The band of the bend of SiH bonded to three Si (8 modes per cell) beside the reacting site before the step SiCl4(g) → SiCl3* + Cl* (at two bonded surface atoms (bare Si and bare Si)) on otherwise H-covered Si(110) (1.3 nm² cell) was studied in r²SCAN+rVV10, where its harmonic wavenumber (intensity-weighted mean) equals 626 cm-1 and its harmonic wavenumber with D in place of H equals 466 cm-1.

Within r²SCAN+rVV10, a loss peak (mostly the Si-H stretch of SiH bonded to three Si) in the infrared difference spectrum (after less before, reacting groups only, field normal to the surface, 20 cm-1 line width) of the step Cl* + H* → HCl(g) (at neighbouring atoms of two dimers in one row (Si-Cl and Si-H)) on otherwise clean Si0.75Ge0.25(001)-2×1 (slab model with a cell area of 2.4 nm²) (remark: the product may have lower forms) is found to have a harmonic wavenumber of 2178 cm-1.

Within DFT (r2SCAN), a nearest-neighbor Be_{Ga}–P_{N} pair in wurtzite gallium nitride (charge +1, C1 symmetry, local vibrational mode: the highest of 8) is found to have a harmonic wavenumber of 838 cm-1.

A nearest-neighbor Ti_{Si}–N_{i} pair in 4H-silicon carbide [P63mc, no. 186] (4H polytype, charge 0, Cs symmetry, local vibrational mode: the highest of 2, mainly a stretch of C-N) was studied in HSE06 at r²SCAN's lattice, where its harmonic wavenumber equals 1453 cm-1.